First-principles data

[N12] Sr3Sc2O5S (P4/mmm, no. 123): lowest optical phonon frequency at Γ (imaginary shown as negative) = 18.17 cm⁻¹, relative permittivity ε_r (electronic contribution, averaged over directions) = 4.493, n_avg (long-wavelength limit, mean over directions) = 2.120, extraordinary minus ordinary refractive index = -0.009